Calculated properties

Within PBEsol, Mg2TiNbO6 (space group R3) is found to have a total magnetic moment per atom of 0.1 Bohr magnetons per atom.

tetragonal MnSnAl (space group P4_2/mmc) was studied in HSE06, where its total magnetic moment per atom equals 1.2 Bohr magnetons per atom.

Within HSE06, VWS2Te2 (space group P-6m2) is found to have a total magnetic moment per atom of 0.2 Bohr magnetons per atom.

rhombohedral CoCrO3 (space group R-3) was studied in PBEsol (remark: doubtful: a reported test of magnetic order or of stability may not show what is said of it), where its total magnetic moment per atom equals 0.6 Bohr magnetons per atom.